Crystal & Space group & Case & Method & Result & experimental value \\
\hline
WTi$_{2}$O$_{6}$ & P4$_{2}$/mnm & - & r²SCAN+U & density ρ 6.39 g/cm3; formation energy ΔE$_{cp}$ relative to the most competing phases 20 meV/atom & - \\
Ti$_{3}$SiO$_{6}$ & C2 & - & r²SCAN+U & density ρ 4.24 g/cm3; formation energy ΔE$_{cp}$ relative to the most competing phases 51 meV/atom & - \\
Ga$_{2}$Sr$_{2}$Te$_{5}$ & R$\bar{3}$m & - & DFT-r2SCAN & density ρ 4.90 g/cm3; formation energy ΔE$_{cp}$ relative to the most competing phases 137 meV/atom; cohesive energy per atom 3.30 eV atom⁻¹; DOS(E$_{F}$) 0.04 per eV per atom & - \\
Sr2GeO3 & P1 & - & DFT-r2SCAN & density ρ 4.71 g/cm3; formation energy ΔE$_{cp}$ relative to the most competing phases 136 meV/atom; cohesive energy per atom 5.12 eV atom⁻¹ & - \\
SrI$_{2}$ & Fm$\bar{3}$m & - & DFT-r2SCAN & density ρ 4.36 g/cm3; formation energy ΔE$_{cp}$ relative to the most competing phases 54 meV/atom; cohesive energy per atom 3.34 eV atom⁻¹ & SrI2 (Pbca): density = 4549 kg/m³ (298 K), cohesive energy = 225.5 kcal/mol \\
NiCoMoS4 & P1 & - & r²SCAN+rVV10 & density ρ 5.10 g/cm3; formation energy ΔE$_{cp}$ relative to the most competing phases 99 meV/atom; cohesive energy per atom 4.65 eV atom⁻¹; DOS(E$_{F}$) 0.21 per eV per atom & - \\
Ru$_{3}$H & P6$_{3}$/mmc & - & DFT-r2SCAN & density ρ 11.85 g/cm3; cohesive energy per atom 5.24 eV atom⁻¹; DOS(E$_{F}$) 0.643 per eV per atom & - \\
In$_{3}$ScSe$_{6}$ & P2$_{1}$/m & - & r²SCAN+rVV10 & density ρ 5.43 g/cm3; formation energy ΔE$_{cp}$ relative to the most competing phases 32 meV/atom; cohesive energy per atom 3.80 eV atom⁻¹ & - \\
MgGe2As2 & I41/amd & - & r²SCAN+rVV10 & density ρ 4.37 g/cm3; formation energy ΔE$_{cp}$ relative to the most competing phases 72 meV/atom; cohesive energy per atom 3.43 eV atom⁻¹; DOS(E$_{F}$) 0.13 per eV per atom & - \\
AuPdV & Imm2 & - & DFT-r2SCAN & density ρ 12.67 g/cm3; cohesive energy per atom 4.33 eV atom⁻¹; DOS(E$_{F}$) 0.32 per eV per atom & - \\
ordered In$_{0.5}$Al$_{0.5}$Bi & P2/m & - & r²SCAN+rVV10 & density ρ 6.93 g/cm3; formation energy ΔE$_{cp}$ relative to the most competing phases 73 meV/atom; cohesive energy per atom 2.82 eV atom⁻¹; DOS(E$_{F}$) 0.02 per eV per atom & - \\
PtCo$_{7}$ & Fm$\bar{3}$m & - & DFT-r2SCAN & density ρ 10.90 g/cm3; formation energy ΔE$_{cp}$ relative to the most competing phases 49 meV/atom; cohesive energy per atom 4.85 eV atom⁻¹; DOS(E$_{F}$) 0.81 per eV per atom & - \\
TaRuHfO$_{7}$ & P2$_{1}$/c & - & r²SCAN+rVV10 & density ρ 8.11 g/cm3; formation energy ΔE$_{cp}$ relative to the most competing phases 84 meV/atom; cohesive energy per atom 6.71 eV atom⁻¹ & - \\
Ti$_2$MnZnGa$_4$ & P4/mmm & - & DFT-PBEsol & density ρ 7.22 g/cm3; formation energy ΔE$_{cp}$ relative to the most competing phases 25 meV/atom; DOS(E$_{F}$) 0.50 per eV per atom & - \\
HfCuY$_{2}$O$_{6}$ & P4/mmm & - & DFT-r2SCAN & density ρ 6.40 g/cm3; formation energy ΔE$_{cp}$ relative to the most competing phases 314 meV/atom; cohesive energy per atom 6.49 eV atom⁻¹; DOS(E$_{F}$) 0.56 per eV per atom & - \\
Ni2Cr2Se5 & I4/mmm & - & r²SCAN+rVV10 & density ρ 6.02 g/cm3; formation energy ΔE$_{cp}$ relative to the most competing phases 251 meV/atom; cohesive energy per atom 3.80 eV atom⁻¹; DOS(E$_{F}$) 0.49 per eV per atom & - \\
Al8BC6N & P3m1 & - & r²SCAN+rVV10 & density ρ 2.90 g/cm3; cohesive energy per atom 5.80 eV atom⁻¹ & - \\
Sc2GeS5 & P63/mmc & - & r²SCAN+rVV10 & density ρ 3.00 g/cm3; formation energy ΔE$_{cp}$ relative to the most competing phases 150 meV/atom; cohesive energy per atom 4.87 eV atom⁻¹ & - \\
Ni$_{3}$Fe$_{2}$Si$_{3}$ & Cmcm & - & DFT-r2SCAN & density ρ 6.89 g/cm3; cohesive energy per atom 5.05 eV atom⁻¹; DOS(E$_{F}$) 0.335 per eV per atom & - \\
ZrAs$_{2}$O$_{5}$ & P2$_{1}$/c & - & r²SCAN+rVV10 & density ρ 4.65 g/cm3; formation energy ΔE$_{cp}$ relative to the most competing phases 57 meV/atom; cohesive energy per atom 5.47 eV atom⁻¹ & - \\
Co2B2O3Se3 & P3 & - & r²SCAN+rVV10 & density ρ 4.73 g/cm3; formation energy ΔE$_{cp}$ relative to the most competing phases 88 meV/atom; cohesive energy per atom 5.30 eV atom⁻¹; DOS(E$_{F}$) 0.15 per eV per atom & - \\
BiAlV$_{3}$ & R$\bar{3}$m & - & r²SCAN+rVV10 & density ρ 7.45 g/cm3; formation energy ΔE$_{cp}$ relative to the most competing phases 284 meV/atom; cohesive energy per atom 4.15 eV atom⁻¹; DOS(E$_{F}$) 0.54 per eV per atom & - \\
RuMn & Pmma & treated as non-magnetic & DFT-r2SCAN & density ρ 10.77 g/cm3; cohesive energy per atom 4.51 eV atom⁻¹; DOS(E$_{F}$) 0.972 per eV per atom & - \\
Bi3Os3O11 & Pn-3 & - & DFT-PBEsol & density ρ 11.27 g/cm3; formation energy ΔE$_{cp}$ relative to the most competing phases -13 meV/atom; DOS(E$_{F}$) 0.44 per eV per atom & - \\
In2AlN2 & R-3m & - & DFT-r2SCAN & density ρ 5.93 g/cm3; formation energy ΔE$_{cp}$ relative to the most competing phases 215 meV/atom; cohesive energy per atom 4.07 eV atom⁻¹; DOS(E$_{F}$) 0.32 per eV per atom & - \\
Ni2PdSnO5 & Pmm2 & - & r²SCAN+U+rVV10 & density ρ 6.72 g/cm3; formation energy ΔE$_{cp}$ relative to the most competing phases 308 meV/atom; DOS(E$_{F}$) 0.24 per eV per atom & - \\
TiPdSb & F-43m & - & DFT-r2SCAN & density ρ 7.60 g/cm3; formation energy ΔE$_{cp}$ relative to the most competing phases 82 meV/atom; cohesive energy per atom 4.34 eV atom⁻¹; DOS(E$_{F}$) 0.74 per eV per atom & - \\
Ir$_{2}$Sc$_{2}$B & Pmmm & - & DFT-r2SCAN & density ρ 11.10 g/cm3; formation energy ΔE$_{cp}$ relative to the most competing phases 139 meV/atom; cohesive energy per atom 6.58 eV atom⁻¹; DOS(E$_{F}$) 0.33 per eV per atom & - \\
Bi$_{3}$Cu & R$\bar{3}$m & - & r²SCAN+rVV10 & density ρ 10.61 g/cm3; formation energy ΔE$_{cp}$ relative to the most competing phases 179 meV/atom; cohesive energy per atom 2.76 eV atom⁻¹; DOS(E$_{F}$) 0.48 per eV per atom & - \\
GaFe$_{3}$O$_{6}$ & C2/m & - & r²SCAN+U & density ρ 5.10 g/cm3; formation energy ΔE$_{cp}$ relative to the most competing phases 65 meV/atom & - \\
V$_{4}$Si & R$\bar{3}$c & - & DFT-r2SCAN & density ρ 5.98 g/cm3; formation energy ΔE$_{cp}$ relative to the most competing phases 0 meV/atom; cohesive energy per atom 5.09 eV atom⁻¹; DOS(E$_{F}$) 1.28 per eV per atom & - \\
T2-MgAl2C2 & P-3m1 & - & r²SCAN+rVV10 & density ρ 2.99 g/cm3; cohesive energy per atom 5.14 eV atom⁻¹ & - \\